Calculated properties

LiAlSnF8 in P-1 was studied in r2SCAN, where its energy of formation equals -3.17 eV/atom.
AgIr(SO4)2 in C2/m was studied in r2SCAN, where its volume equals 12.6 Å³/atom.
cubic Zn4In6Se13 in No. 217 was studied in r2SCAN, where its net moment equals 0.00 μB/atom.
Within r2SCAN, the (10-12) trigonal NiSn4 surface in No. 152 (spin-paired calculation) is found to have a surface energy of 0.43 J/m2.
Within r2SCAN+rVV10, the (110) tetragonal LaAl3Te6 surface in No. 130 is found to have a surface energy of 0.44 J/m2.
Within r2SCAN, hexagonal Ti2TaW2C5 in No. 194 is found to have a bulk modulus of 330 GPa.
the (101) orthorhombic Pd7Se4 surface in No. 18 was studied in r2SCAN (remark: on (101), next to Pd), where its energy of CH4's fragments side by side in r2SCAN equals 0.65 eV.
monoclinic Ag2Cd2AlV3O12 in No. 9 was studied in PBEsol, where its density equals 5.41 g/cm³ and its energy above competing phases equals 32 meV/atom.
Within a learned potential, on a structure that the potential relaxed and DFT didn't, hexagonal Ti7Mo2N10 in No. 186 is found to have a volume by a learned potential, on a structure that it relaxed and DFT didn't of 9.76 Å³ per atom, a formation energy by a learned potential, on a structure that it relaxed and DFT didn't of -1.286 eV per atom and an energy above rivals by a learned potential, on a structure that it relaxed and DFT didn't of 151 meV per atom.
trigonal EuCu18In9Ga7HfO36 in No. 156 was studied in r2SCAN (remark: the magnetic order is undecided), where its largest atomic moment equals 6.37 μB, its magnetisation equals 0.08 T, its size of the spin polarisation at Fermi level equals 75 % and its lead of parallel spins over the best other order equals 0.0 meV per magnetic atom.
monoclinic pentacopper silicide in No. 12 was studied in r2SCAN, where its shear modulus equals 61 GPa and its Young's modulus equals 164 GPa.
L21 Au2CuAl was studied in PBEsol, where its volume equals 14.9 Å³/atom.
Within PBEsol, tetragonal Ti21N23 in No. 123 is found to have an energy of formation of -1.81 eV/atom.
Within HSE06 with spin-orbit coupling where it matters, averaged at 300 K, over all directions, MgCdZn2Be4Te8 in P1 is found to have a mean hole mass in HSE06 of 0.48 mₑ.
Li2Mg3HfW2O12 in R3 was studied in r2SCAN+U, an upper bound, where its depth of the polar well equals 8.5 meV per atom and its barrier to reversing the polarisation equals 33.3 meV per atom.
cubic Ra2ScPaO6 in No. 225 was studied in r2SCAN, where its net moment equals 0.00 μB/atom.